ordered Cd$_{0.5}$Hg$_{0.5}$S$_{0.5}$Se$_{0.5}$ [R3m], +2.4% uniaxial strain along [0001], other dimensions held
functional: PET-OMAD-S (machine-learned potential)
E(ε) − E(0): 4.035 meV/atom
σ$_{uniaxial}$ (tensile > 0): 1.998 GPa

CdGeSb2Te5 [P3m1], under biaxial strain of -0.75% in the (0001) plane
functional: rev-vdW-DF2
E(ε) − E(0): 0.832 meV/atom
average in-plane stress (σ$_{xx}$ + σ$_{yy}$)/2 (tensile > 0): -0.501 GPa

In5NAs4 [R3m], +4.5% shear strain between [0001] and [1-100]
functional: PET-OMat-S (machine-learned potential)
E(ε) − E(0): 3.670 meV/atom
shear stress τ: 0.955 GPa

HfSn$_{3}$S$_{2}$Se$_{6}$ [P3m1], +1.6% biaxial strain in the (0001) plane, other dimensions held
functional: PBE+D3(BJ)
E(ε) − E(0): 5.380 meV/atom
average in-plane stress (σ$_{xx}$ + σ$_{yy}$)/2 (tensile > 0): 2.137 GPa

ordered Ge$_{2.5}$Si$_{1.5}$C [R3m], +3% biaxial strain in the (0001) plane
functional: DFT-PBEsol
remark: doubtful
E(ε) − E(0): 15.71 meV/atom

Ag4ClI3 [P3m1], +1% uniaxial strain along [11-20]
functional: PET-MAD-S 1.6+D3(BJ) (machine-learned potential)
E(ε) − E(0): 0.125 meV/atom
σ$_{uniaxial}$ (tensile > 0): 0.149 GPa

ordered In$_{0.5}$Ga$_{0.25}$Al$_{0.25}$N [Pm], -2% uniaxial strain along [001]
functional: GFN1-xTB (tight binding)
E(ε) − E(0): 1.929 meV/atom
σ$_{uniaxial}$ (tensile > 0): -2.067 GPa

Bi$_{3}$Sb [Pm], +1.5% uniaxial strain along [001]
functional: PBE+D3
E(ε) − E(0): 1.154 meV/atom
σ$_{uniaxial}$ (tensile > 0): 0.699 GPa